Simulation summary

With HSE06 ΔSCF on r2SCAN geometries, we obtain for the metal atom (of those within 4 Å) whose 1s level changes most at interstitial H (charge +1) in low-density amorphous structure of InGaZnO₄ at 5.24 grams per cubic centimetre (remark: not checked against measurements; a learned potential made the glass; some sites include a lasting rearrangement of the glass) a 1σ scatter in ΔEB(In 3d) over 6 sites where the atom is In of 0.29 eV and a 1σ scatter in ΔEB(Zn 2p) over 14 sites where the atom is Zn of 0.31 eV.